RaGa₂H₆ (space group No. 160) by PET-MAD-S 1.6+D3(BJ) (machine-learned potential) -> cell volume per atom 17.1 A^3/atom
Zr₈LiPdAg₂ (space group No. 139), shear strain of +1.5% between the [100] and [001] directions by r2SCAN+D3(BJ)-ATM -> theoretical bandgap 0.00 eV
MoSnS₂Se₂ (space group No. 187) by HSE06+D3(BJ) -> lowest zone-centre optic mode frequency (negative when imaginary) -28.57 1/cm
ordered CdSi₀.₅Ge₀.₅P₀.₅As₁.₅ (space group No. 1) by r2SCAN -> lowest zone-centre optic mode frequency (negative when imaginary) 52.41 1/cm
ZnIn3AsTe4 (space group P1) by HSE06 -> theoretical minimum vertical band gap 1.450 eV, hole eff. mass (directional harmonic avg.) 0.222 m_e, Hill-averaged shear modulus GH 18.34 GPa, E_Hill 45.52 GPa, νH 0.241, polycrystalline longitudinal sound velocity 3.111 km s⁻¹
Ti3S2Se3Te (space group P3m1) by r2SCAN-L (remark: doubtful: it includes the strain energy of another functional's geometry) -> ΔEf -1.24 eV atom⁻¹
Au₇Sn (space group No. 225) by HSE12s -> bulk elastic modulus 128 GPa
NaGeAs (space group No. 156) by PBEsol (remark: doubtful) -> average electronic part of the relative permittivity 12.85, n_avg (long-wavelength limit, mean over directions) 3.584
Ta₂NbCN₂ (space group No. 44) by LDA -> N(E) within ~0.4 eV of EF 0.253 states/eV per atom
Co₄Al₃Si (space group No. 229) by PBEsol+SOC -> N(E) within ~0.4 eV of EF 0.523 states/eV per atom, maximum local spin moment 0.366 μB, maximum absolute site-resolved orbital moment m_orb 0.012 μB
Zn₆In₂N (space group No. 225) by SOGGA -> ΔEf 0.18 eV atom⁻¹
Zr₃MoIr₂ (space group No. 65) by HSE06 -> ΘD (elastic) 343.7 K